DFT results

[B3LYP] Cd4HgZnTe6 (space group P3m1), +2% uniaxial strain along [0001]: theoretical VBM–CBM gap = 1.30 eV
[HSE06+D3] C4H3FeO4P (space group Cc): theoretical VBM–CBM gap = 4.84 eV
[DFT-PBEsol] Zr2CoGe2 (space group C2/m), at 5 GPa: cell volume per atom = 16.0 Å^3/atom
[PBE0] KRhSe2 (space group R-3m): cell volume per atom = 22.7 Å^3/atom
[MEAM (force field)] CoPt3 (space group Pm-3m), uniaxial [001] strain of -1%: strain energy per atom = 0.633 meV/atom, uniaxial stress σ (positive in tension) = -1.395 GPa
[DFT (LDA)] Al2B2P3Sb (space group R3m): theoretical smallest direct gap = 0.814 eV
[rVV10] CSe2 (space group P42/mnm), at 3 GPa: theoretical VBM–CBM gap = 1.16 eV
[rSCAN] sodium sulfhydrate (space group Aem2), at the lattice parameters of AgHS: reciprocal of the direction-averaged inverse hole effective mass = 1.159 m_e